Calculations on Si: silicon with 1 Al and 1 F added, in charge state +1, structure 8573f7 with PBEsol yield an energy difference ΔE with respect to the starting configuration of 0.17 eV.